Simulation summary

crystal & space group & system & method & remark & result \\
\hline
diffusion of the interstitial H along the Σ3 (111)[1-10] symmetric tilt grain boundary in CsCl-type RuAl & - & - & DFT (PBEsol) & not checked against measurements & migration barrier (along [1-10]) 0.31 eV; migration barrier (along [11-2]) 0.31 eV; migration barrier in the easiest direction minus the bulk's 0.13 eV; migration barrier in the easiest direction minus the bulk's, plus the segregation energy 0.02 eV \\
Ir & Fm$\bar{3}$m, cubic & vacancy-mediated migration of hafnium, occupying the Ir lattice site, associated with a missing Ir atom & r2SCAN meta-GGA & not checked against measurements & migration barrier (in all three dimensions) 2.54 eV; top of the highest hop in which the guest moves (above the lowest guest-vacancy pair) 1.69 eV; solute-vacancy binding energy (positive if they attract) 0.03 eV \\
IrO$_2$ & P4$_2$/mnm, tetragonal & aluminum diffusing interstitially & HSE06 on r2SCAN geometries & not checked against measurements; a hybrid on so coarse a k-mesh is unreliable in a metal & migration barrier (along [001]) 0.48 eV \\
Ta2N & P-31m & W migration by the interstitial mechanism & PBEsol on r2SCAN geometries & not checked against measurements; a lower, disordered structure isn't counted & migration barrier (within the (001) plane) 0.93 eV; migration barrier (in all three dimensions) 1.20 eV; solution energy at the highest saddle (against bulk W) 9.93 eV \\